Computed values

TiNaCsO₃ (space group Cmcm, orthorhombic), substitutional vanadium on the Ti site, on 1 of 8 sublattice sites by optB88-vdW => net spin magnetic moment per cell 1 Bohr magnetons, maximum local spin moment 0.918 Bohr magnetons
Hf5ZrC6 (space group P-3m1), neutral Hf vacancy (site 1 of 3), 36-atom cell by DFT-PBEsol => DOS within ~0.4 eV of E_F 0.291 states/eV per atom